Formula	Case	Functional	Remark	Result
(100) surface of TiN, initially bare, with 11.2 chlorine atoms added per square nanometer	recoil ejection of Cl from the surface, outermost Cl atom with 1 Cl-Ti bond to the surface, recoil along the outward surface normal, 0.71 nm² cell, 0 K	r2SCAN molecular dynamics	not checked against measurements; the fragment may still share charge with the slab where its flight was stopped	threshold recoil energy 3.30 eV; ratio of the threshold recoil energy to the frozen-atom removal energy 0.94
reaction Ru(EtCp)(dmpd)* + O* → Ru(cyclo[C(CHCH3)CHCHCHCH])(dmpd)* + OH* on Ru(10-11)	dmpd: 2,4-dimethylpentadienyl	rev-vdW-DF2	this method missed its lab check	activation barrier from the separately adsorbed reactants 1.54 eV